DFT results

Q: What does r²SCAN give for H_i in α-quartz germania (#152) (total magnetic moment 1 μB for q = 0 and 0 μB for q = -1) (remark: one charge is never the lowest (negative U); one vibration describes it poorly; such barriers missed their lab check, and real ones can be far lower)?
A: The classical electron-capture energy barrier from the crossing of the configuration-coordinate curves, initial charge 0 is 0.29 eV.

Q: What does DD-r2SCAN give for Sr_Hf in ordered Hf0.5Zr0.5O2 (#7) (total magnetic moment 1 μB for q = -1 and 0 μB for q = -2) (remark: one charge is never the lowest (negative U); the host also self-traps holes; from an extrapolated curve; such barriers missed their lab check, and real ones can be far lower)?
A: The classical hole capture barrier at charge -2 from the configuration coordinate diagram is 0.00 eV and the E_b (Marcus), hole capture, q = -2 is 0.00 eV.